Computed values

Hg4Te3Se (Pmn21)
functional: r2SCAN+rVV10
mean Bader atomic volume of mercury: 29.2 Å^3
mean Bader atomic volume of tellurium: 39.2 Å^3
mean Bader atomic volume of selenium: 31.4 Å^3